Simulation summary

- YAG (Y3Al5O12) (Ia-3d), Pd on Y's site: DD-RSH-CAM (remark: less sure for a partly filled d or f shell; the host's gap may be too wide) ε(+1/0) − Ev 2.27 eV, Ec − ε(+1/0) 5.81 eV, ε(0/-1) − Ev 2.99 eV, Ec − ε(0/-1) 5.09 eV, ε(-1/-2) − Ev 5.28 eV, Ec − ε(-1/-2) 2.80 eV
- NiSi (Pnma), C migration by the interstitial mechanism, in the fastest direction, along [100]: PBEsol + harmonic transition-state theory on rescaled r²SCAN geometries and vibrations (remark: not checked against measurements; one hop wasn't confirmed by a DFT saddle, so a barrier may be higher; reaching this path from the most stable site may cost more) log₁₀[D(100 °C)/(m² s⁻¹)] -18.6, log₁₀[D(400 °C)/(m² s⁻¹)] -13.1, log₁₀[D(800 °C)/(m² s⁻¹)] -10.6, diffusion activation energy Q (from the slope of the Arrhenius plot at 400 °C) 0.90 eV, common logarithm of the diffusion frequency factor D₀ in m²/s at 400 °C -6.4